Within r2SCAN meta-GGA, monoclinic Sn$_7$Ge (Cm) (at 4 GPa) is found to have a mean density of states in a window of roughly ±0.2 eV centred on E$_F$ of 0.042 states/eV per atom.

Within r2SCAN meta-GGA, ZrWS2Te2 (P3m1) is found to have a mean density of states in a window of roughly ±0.2 eV centred on E$_F$ of 0.283 states/eV per atom.